Calculated properties

| Formula | Case | Theory | Remark | Quadrupole coupling C_Q of ⁷¹Ga [MHz] |
|---|---|---|---|---|
| a-InGaZnO4 (cooling rate 270 K/ps) | Ga atom (bonded to 4 O; 3.88 Å from the defect) at an O vacancy (charge +2; the missing O was bonded to 1 In and 2 Zn; nearest metals Zn at 1.9 Å, Zn at 2.3 Å, In at 2.4 Å, Zn at 3.3 Å and In at 3.3 Å) | HSE06 on r2SCAN geometries | such values missed their lab check; a learned potential made the glass | 20.7 |